Computed values

Within rev-vdW-DF2, CH₂NH₂/Ru(101̄1) is found to have a shortest C-Ru distance (adsorbate C, surface Ru) of 2.17 Å, a shortest H-Ru distance (adsorbate H, surface Ru) of 2.01 Å, a shortest N-Ru distance (adsorbate N, surface Ru) of 2.14 Å, a maximum C-H bond length within the adsorbate of 1.14 Å, a d_C–N of the adsorbed species of 1.48 Å and a d_N–H of the adsorbed species of 1.02 Å.